Calculated properties

MnAu6Sn (C2/m); r2SCAN; mean Bader basin volume (Mn) 11.3 Å³; mean Bader basin volume (Au) 19.2 Å³; mean Bader basin volume (Sn) 17.1 Å³
InCoY (C2/m, #12); r2SCAN; formation energy -0.3 eV/atom
LaHoH2I4 (P-6m2); r²SCAN+rVV10; volume 28 Å³/atom
La3Pt2Ga3 (P-62m); r2SCAN; states at the Fermi level 0.69 per eV per atom